Computed values

Calculations on the cleavage of the Nb–O bond by HCl in water for the NbO(OH)2-ONbO(OH)2 cluster model of Nb2O5 (3 further explicit waters, etchant at 1 mol/L, its parts already together, a path on which the metal first binds the new group) with ωB97M-V/SMD//B3LYP-D4 (remark: this method missed its lab check; the metal has fewer neighbors than in many solids, so may react far more easily than its film; the metal may hold too few waters; ωB97M-V's barriers on metals are below measured ones; forms with a further bridge, which can be much lower, were left out) yield a gas-phase electronic part of the Gibbs energy barrier at 25 °C of 8.4 kJ/mol, a continuum solvation part of the Gibbs energy barrier at 25 °C of 35.2 kJ/mol, a zero-point part of the Gibbs energy barrier at 25 °C of -8.6 kJ/mol, a thermal enthalpy part of the Gibbs energy barrier at 25 °C of -3.1 kJ/mol and an entropic (-TΔS) part of the Gibbs energy barrier at 25 °C of 5.6 kJ/mol.
Calculations on the cleavage of the Si–O bond by H3PO4 in water for the Si(OH)2F-OSiH3 cluster model of SiO2 (no further explicit waters, etchant at 1 mol/L, associative path) with ωB97M-V/SMD//B3LYP-D4 (remark: this method missed its lab check) yield a gas-phase electronic part of the Gibbs energy barrier at 25 °C of -21.2 kJ/mol, a continuum solvation part of the Gibbs energy barrier at 25 °C of 27.4 kJ/mol, a zero-point part of the Gibbs energy barrier at 25 °C of 1.2 kJ/mol, a thermal enthalpy part of the Gibbs energy barrier at 25 °C of -2.5 kJ/mol and an entropic (-TΔS) part of the Gibbs energy barrier at 25 °C of 55.0 kJ/mol.
Calculations on HF2⁻-induced cleavage of the Si-C bond of SiF3-CF3 in water (cluster model of an as-deposited or plasma-treated low-k film) (3 further explicit waters, etchant at 1 mol/L, associative path) with ωB97M-V/SMD//B3LYP-D4 (remark: this method missed its lab check) yield a gas-phase electronic part of the Gibbs energy barrier at 25 °C of 125.1 kJ/mol, a continuum solvation part of the Gibbs energy barrier at 25 °C of -5.6 kJ/mol, a zero-point part of the Gibbs energy barrier at 25 °C of -10.0 kJ/mol, a thermal enthalpy part of the Gibbs energy barrier at 25 °C of 1.0 kJ/mol and an entropic (-TΔS) part of the Gibbs energy barrier at 25 °C of -3.9 kJ/mol.
With ωB97M-V/SMD//B3LYP-D4, we obtain for the reaction in water in which HF, acting with H3PO4, cleaves the Si–O bond of a Si(OSiH3)2(OH)-OH cluster used to model SiO2 (3 further explicit waters, etchant at 1 mol/L, its parts already together, associative path) (remark: this method missed its lab check) a gas-phase electronic part of the Gibbs energy barrier at 25 °C of -73.4 kJ/mol, a continuum solvation part of the Gibbs energy barrier at 25 °C of 52.8 kJ/mol, a zero-point part of the Gibbs energy barrier at 25 °C of 15.1 kJ/mol, a thermal enthalpy part of the Gibbs energy barrier at 25 °C of -5.9 kJ/mol and an entropic (-TΔS) part of the Gibbs energy barrier at 25 °C of 71.0 kJ/mol.
With ωB97M-V/SMD//B3LYP-D4, we obtain for the aqueous cleavage of the Si-C bond of SiF3-CH2SiH3 (a cluster model of SiC or SiCO) by HF with H3O⁺ (3 further explicit waters, etchant at 1 mol/L, its parts already together, associative path) (remark: this method missed its lab check) a gas-phase electronic part of the Gibbs energy barrier at 25 °C of 120.7 kJ/mol, a continuum solvation part of the Gibbs energy barrier at 25 °C of -30.0 kJ/mol, a zero-point part of the Gibbs energy barrier at 25 °C of 5.4 kJ/mol, a thermal enthalpy part of the Gibbs energy barrier at 25 °C of 0.7 kJ/mol and an entropic (-TΔS) part of the Gibbs energy barrier at 25 °C of 53.4 kJ/mol.
With ωB97M-V/SMD//B3LYP-D4, we obtain for the aqueous oxidation of the Si-Ge bond of Si(GeH3)2F-GeH3 (a cluster model of SiGe) by HO2⁻ (3 further explicit waters, etchant at 1 mol/L, multistep oxidation) (remark: this method missed its lab check; another of the molecules may react from a side branch more easily; ωB97M-V's barriers for Ge and SiGe are far above those from measured etch rates) a gas-phase electronic part of the Gibbs energy barrier at 25 °C of 17.5 kJ/mol, a continuum solvation part of the Gibbs energy barrier at 25 °C of 19.5 kJ/mol, a zero-point part of the Gibbs energy barrier at 25 °C of -5.5 kJ/mol, a thermal enthalpy part of the Gibbs energy barrier at 25 °C of -1.3 kJ/mol and an entropic (-TΔS) part of the Gibbs energy barrier at 25 °C of 1.8 kJ/mol.
With ωB97M-V/SMD//B3LYP-D4, we obtain for oxidation by aqueous H2SO5 of the Si–H bond in SiGe modeled as a SiH(GeH3)2–H cluster (3 further explicit waters, etchant at 1 mol/L, its parts already together, one-step oxidation) (remark: this method missed its lab check; B3LYP-D4 and ωB97M-V disagree, so the saddle may be misplaced; probably too high, as this functional overestimates saddles with a long O-O bond) a gas-phase electronic part of the Gibbs energy barrier at 25 °C of 119.9 kJ/mol, a continuum solvation part of the Gibbs energy barrier at 25 °C of -20.6 kJ/mol, a zero-point part of the Gibbs energy barrier at 25 °C of -8.7 kJ/mol, a thermal enthalpy part of the Gibbs energy barrier at 25 °C of 2.9 kJ/mol and an entropic (-TΔS) part of the Gibbs energy barrier at 25 °C of 45.9 kJ/mol.
With ωB97M-V/SMD//B3LYP-D4, we obtain for the wet-etch step in which aqueous F⁻ breaks the Sc-N bond of the ScN cluster model Sc(OH)F(H2O)-NHSc(OH)2(H2O) (3 further explicit waters, etchant at 1 mol/L, a path on which the metal first binds the new group) (remark: this method missed its lab check; the metal has fewer neighbors than in many solids, so may react far more easily than its film; the metal may hold too few waters; ωB97M-V's barriers on metals are below measured ones; forms with a further bridge, which can be much lower, were left out) a gas-phase electronic part of the Gibbs energy barrier at 25 °C of 90.3 kJ/mol, a continuum solvation part of the Gibbs energy barrier at 25 °C of -34.5 kJ/mol, a zero-point part of the Gibbs energy barrier at 25 °C of -7.5 kJ/mol, a thermal enthalpy part of the Gibbs energy barrier at 25 °C of 1.2 kJ/mol and an entropic (-TΔS) part of the Gibbs energy barrier at 25 °C of -2.9 kJ/mol.
Calculations on OH⁻-mediated Ge–Si bond scission in the SiGe model cluster GeH2F-SiH3 in water (3 further explicit waters, etchant at 1 mol/L, associative path) with ωB97M-V/SMD//B3LYP-D4 (remark: this method missed its lab check; ωB97M-V's barriers for Ge and SiGe are far above those from measured etch rates) yield a gas-phase electronic part of the Gibbs energy barrier at 25 °C of 86.0 kJ/mol, a continuum solvation part of the Gibbs energy barrier at 25 °C of 22.2 kJ/mol, a zero-point part of the Gibbs energy barrier at 25 °C of -15.6 kJ/mol, a thermal enthalpy part of the Gibbs energy barrier at 25 °C of -1.6 kJ/mol and an entropic (-TΔS) part of the Gibbs energy barrier at 25 °C of 1.8 kJ/mol.
Calculations on the aqueous cleavage of the Si-Ge bond of SiH2(GeH3)-GeH3 (a cluster model of SiGe) by HF (2 further explicit waters, etchant at 1 mol/L, associative path) with ωB97M-V/SMD//B3LYP-D4 (remark: this method missed its lab check; ωB97M-V's barriers for Ge and SiGe are far above those from measured etch rates) yield a gas-phase electronic part of the Gibbs energy barrier at 25 °C of 107.1 kJ/mol, a continuum solvation part of the Gibbs energy barrier at 25 °C of -55.5 kJ/mol, a zero-point part of the Gibbs energy barrier at 25 °C of 4.2 kJ/mol, a thermal enthalpy part of the Gibbs energy barrier at 25 °C of -0.5 kJ/mol and an entropic (-TΔS) part of the Gibbs energy barrier at 25 °C of 50.1 kJ/mol.
With ωB97M-V/SMD//B3LYP-D4, we obtain for the aqueous oxidation of the Si-Si bond of SiF3-SiH3 (a cluster model of silicon) by H2O2 with NH3 (3 further explicit waters, etchant at 1 mol/L, its parts already together, multistep oxidation) (remark: this method missed its lab check; a deeper minimum may come first, from which it would be higher) a gas-phase electronic part of the Gibbs energy barrier at 25 °C of -3.1 kJ/mol, a continuum solvation part of the Gibbs energy barrier at 25 °C of 45.1 kJ/mol, a zero-point part of the Gibbs energy barrier at 25 °C of -5.6 kJ/mol, a thermal enthalpy part of the Gibbs energy barrier at 25 °C of -1.0 kJ/mol and an entropic (-TΔS) part of the Gibbs energy barrier at 25 °C of 2.3 kJ/mol.
With ωB97M-V/SMD//B3LYP-D4, we obtain for the wet-etch step in which aqueous F⁻ breaks the Al-N bond of the AlN cluster model AlCl2(H2O)-NHAl(OH)2(H2O) (3 further explicit waters, etchant at 1 mol/L, a path on which the metal first binds the new group) (remark: this method missed its lab check; the metal has fewer neighbors than in many solids, so may react far more easily than its film; the metal may hold too few waters; ωB97M-V's barriers on metals are below measured ones; forms with a further bridge, which can be much lower, were left out) a gas-phase electronic part of the Gibbs energy barrier at 25 °C of -10.0 kJ/mol, a continuum solvation part of the Gibbs energy barrier at 25 °C of 82.5 kJ/mol, a zero-point part of the Gibbs energy barrier at 25 °C of -10.5 kJ/mol, a thermal enthalpy part of the Gibbs energy barrier at 25 °C of 1.3 kJ/mol and an entropic (-TΔS) part of the Gibbs energy barrier at 25 °C of -5.3 kJ/mol.
Calculations on Si-Si bond cleavage in Si(SiH3)(OH)2-SiH3 (a cluster model of silicon) by F⁻ in aqueous solution (4 further explicit waters, etchant at 1 mol/L, associative path) with ωB97M-V/SMD//B3LYP-D4 (remark: this method missed its lab check) yield a gas-phase electronic part of the Gibbs energy barrier at 25 °C of -70.2 kJ/mol, a continuum solvation part of the Gibbs energy barrier at 25 °C of 39.4 kJ/mol, a zero-point part of the Gibbs energy barrier at 25 °C of 11.9 kJ/mol, a thermal enthalpy part of the Gibbs energy barrier at 25 °C of -2.4 kJ/mol and an entropic (-TΔS) part of the Gibbs energy barrier at 25 °C of 59.9 kJ/mol.
Calculations on H2PO4⁻-mediated Si–O bond scission in the SiO2 model cluster Si(OSiH3)(OH)F-OSiH3 in water (3 further explicit waters, etchant at 1 mol/L, associative path) with ωB97M-V/SMD//B3LYP-D4 (remark: this method missed its lab check) yield a gas-phase electronic part of the Gibbs energy barrier at 25 °C of 22.1 kJ/mol, a continuum solvation part of the Gibbs energy barrier at 25 °C of 20.0 kJ/mol, a zero-point part of the Gibbs energy barrier at 25 °C of -6.8 kJ/mol, a thermal enthalpy part of the Gibbs energy barrier at 25 °C of -2.7 kJ/mol and an entropic (-TΔS) part of the Gibbs energy barrier at 25 °C of 7.2 kJ/mol.
Calculations on the attack of aqueous H3PO4 that severs the Zn–O bond of Zn(OH)(H2O)2–OSn(OH)3 (a molecular model of indium, gallium, zinc or tin oxides such as IGZO or ITO) (3 further explicit waters, etchant at 1 mol/L, a path on which the metal first binds the new group) with ωB97M-V/SMD//B3LYP-D4 (remark: this method missed its lab check; the metal has fewer neighbors than in many solids, so may react far more easily than its film; the metal may hold too few waters; ωB97M-V's barriers on metals are below measured ones; forms with a further bridge, which can be much lower, were left out) yield a gas-phase electronic part of the Gibbs energy barrier at 25 °C of 72.7 kJ/mol, a continuum solvation part of the Gibbs energy barrier at 25 °C of -47.9 kJ/mol, a zero-point part of the Gibbs energy barrier at 25 °C of -5.5 kJ/mol, a thermal enthalpy part of the Gibbs energy barrier at 25 °C of -0.4 kJ/mol and an entropic (-TΔS) part of the Gibbs energy barrier at 25 °C of -2.3 kJ/mol.
With ωB97M-V/SMD//B3LYP-D4, we obtain for the aqueous cleavage of the Ge-Ge bond of Ge(GeH3)3-GeH3 (a cluster model of germanium) by OH⁻ with N(CH3)4⁺ (3 further explicit waters, etchant at 1 mol/L, its parts already together, direct path with no adduct) (remark: this method missed its lab check; ωB97M-V's barriers for Ge and SiGe are far above those from measured etch rates) a gas-phase electronic part of the Gibbs energy barrier at 25 °C of 8.2 kJ/mol, a continuum solvation part of the Gibbs energy barrier at 25 °C of 49.6 kJ/mol, a zero-point part of the Gibbs energy barrier at 25 °C of -6.0 kJ/mol, a thermal enthalpy part of the Gibbs energy barrier at 25 °C of 0.2 kJ/mol and an entropic (-TΔS) part of the Gibbs energy barrier at 25 °C of 58.0 kJ/mol.
Calculations on the aqueous cleavage of the Ti-N bond of Ti(OH)3-NHTi(OH)3 (a cluster model of the oxidised surface of a nitride of Ti) by oxalic acid (3 further explicit waters, etchant at 1 mol/L, a path on which the metal first binds the new group) with ωB97M-V/SMD//B3LYP-D4 (remark: this method missed its lab check; the metal has fewer neighbors than in many solids, so may react far more easily than its film; the metal may hold too few waters; ωB97M-V's barriers on metals are below measured ones; forms with a further bridge, which can be much lower, were left out) yield a gas-phase electronic part of the Gibbs energy barrier at 25 °C of 48.4 kJ/mol, a continuum solvation part of the Gibbs energy barrier at 25 °C of -13.7 kJ/mol, a zero-point part of the Gibbs energy barrier at 25 °C of -0.8 kJ/mol, a thermal enthalpy part of the Gibbs energy barrier at 25 °C of 0.0 kJ/mol and an entropic (-TΔS) part of the Gibbs energy barrier at 25 °C of -0.2 kJ/mol.
Calculations on peracetic acid oxidation of the Si–C bond of the low-k organosilicate model cluster Si(OSiH3)(OH)2–CH3 in water (3 further explicit waters, etchant at 1 mol/L, multistep oxidation) with ωB97M-V/SMD//B3LYP-D4 (remark: this method missed its lab check; B3LYP-D4 and ωB97M-V disagree, so the saddle may be misplaced; probably too high, as this functional overestimates saddles with a long O-O bond) yield a gas-phase electronic part of the Gibbs energy barrier at 25 °C of 92.8 kJ/mol, a continuum solvation part of the Gibbs energy barrier at 25 °C of 4.7 kJ/mol, a zero-point part of the Gibbs energy barrier at 25 °C of 7.0 kJ/mol, a thermal enthalpy part of the Gibbs energy barrier at 25 °C of -2.2 kJ/mol and an entropic (-TΔS) part of the Gibbs energy barrier at 25 °C of 59.1 kJ/mol.
Calculations on the cleavage of the Ge–O bond by HF in water for the Ge(OH)3-OGe(OH)3 cluster model of GeO2 (no further explicit waters, etchant at 1 mol/L, associative path) with ωB97M-V/SMD//B3LYP-D4 (remark: this method missed its lab check) yield a gas-phase electronic part of the Gibbs energy barrier at 25 °C of 89.7 kJ/mol, a continuum solvation part of the Gibbs energy barrier at 25 °C of -2.1 kJ/mol, a zero-point part of the Gibbs energy barrier at 25 °C of -13.0 kJ/mol, a thermal enthalpy part of the Gibbs energy barrier at 25 °C of -1.3 kJ/mol and an entropic (-TΔS) part of the Gibbs energy barrier at 25 °C of 0.5 kJ/mol.
With ωB97M-V/SMD//B3LYP-D4, we obtain for the aqueous cleavage of the Ge-Ge bond of Ge(GeH3)(OH)F-GeH3 (a cluster model of germanium) by water (3 further explicit waters, in pure water, associative path) (remark: this method missed its lab check; ωB97M-V's barriers for Ge and SiGe are far above those from measured etch rates) a gas-phase electronic part of the Gibbs energy barrier at 25 °C of 108.5 kJ/mol, a continuum solvation part of the Gibbs energy barrier at 25 °C of -18.3 kJ/mol, a zero-point part of the Gibbs energy barrier at 25 °C of 0.8 kJ/mol, a thermal enthalpy part of the Gibbs energy barrier at 25 °C of -2.5 kJ/mol and an entropic (-TΔS) part of the Gibbs energy barrier at 25 °C of 49.5 kJ/mol.
Calculations on acid hydrolysis of the Si–N bond in the silicon nitride cluster model SiF3-N(SiH3)2 by H3O⁺ in aqueous solution (2 further explicit waters, etchant at 1 mol/L, associative path) with ωB97M-V/SMD//B3LYP-D4 (remark: this method missed its lab check; ωB97M-V's Si-N barriers are far below those from measured etch rates) yield a gas-phase electronic part of the Gibbs energy barrier at 25 °C of 19.3 kJ/mol, a continuum solvation part of the Gibbs energy barrier at 25 °C of -10.2 kJ/mol, a zero-point part of the Gibbs energy barrier at 25 °C of 6.6 kJ/mol, a thermal enthalpy part of the Gibbs energy barrier at 25 °C of -4.5 kJ/mol and an entropic (-TΔS) part of the Gibbs energy barrier at 25 °C of 62.8 kJ/mol.
Calculations on the aqueous cleavage of the B-O bond of [BF3-OSiH3]⁻ (a cluster model of borosilicate glass) by acid hydrolysis with H3O⁺ (3 further explicit waters, etchant at 1 mol/L, direct path with no adduct) with ωB97M-V/SMD//B3LYP-D4 (remark: this method missed its lab check) yield a gas-phase electronic part of the Gibbs energy barrier at 25 °C of -381.4 kJ/mol, a continuum solvation part of the Gibbs energy barrier at 25 °C of 433.1 kJ/mol, a zero-point part of the Gibbs energy barrier at 25 °C of 2.2 kJ/mol, a thermal enthalpy part of the Gibbs energy barrier at 25 °C of 4.0 kJ/mol and an entropic (-TΔS) part of the Gibbs energy barrier at 25 °C of 42.5 kJ/mol.
With ωB97M-V/SMD//B3LYP-D4, we obtain for aqueous-phase HF attack cleaving the W–N linkage of the WO2(OH)-NHWO2OH cluster representing an oxidized tungsten nitride surface (3 further explicit waters, etchant at 1 mol/L, a path on which the metal first binds the new group) (remark: this method missed its lab check; the metal has fewer neighbors than in many solids, so may react far more easily than its film; the metal may hold too few waters; ωB97M-V's barriers on metals are below measured ones; forms with a further bridge, which can be much lower, were left out) a gas-phase electronic part of the Gibbs energy barrier at 25 °C of 44.0 kJ/mol, a continuum solvation part of the Gibbs energy barrier at 25 °C of -26.2 kJ/mol, a zero-point part of the Gibbs energy barrier at 25 °C of -7.2 kJ/mol, a thermal enthalpy part of the Gibbs energy barrier at 25 °C of 2.0 kJ/mol and an entropic (-TΔS) part of the Gibbs energy barrier at 25 °C of -4.6 kJ/mol.
Calculations on the oxidation of the Ge–Si bond in GeH(SiH3)(OH)-SiH3 (a cluster model of SiGe) by aqueous H2O2 in the presence of HF (3 further explicit waters, etchant at 1 mol/L, its parts already together, multistep oxidation) with ωB97M-V/SMD//B3LYP-D4 (remark: this method missed its lab check; ωB97M-V's barriers for Ge and SiGe are far above those from measured etch rates) yield a gas-phase electronic part of the Gibbs energy barrier at 25 °C of 12.4 kJ/mol, a continuum solvation part of the Gibbs energy barrier at 25 °C of 16.7 kJ/mol, a zero-point part of the Gibbs energy barrier at 25 °C of 0.8 kJ/mol, a thermal enthalpy part of the Gibbs energy barrier at 25 °C of 4.9 kJ/mol and an entropic (-TΔS) part of the Gibbs energy barrier at 25 °C of 41.6 kJ/mol.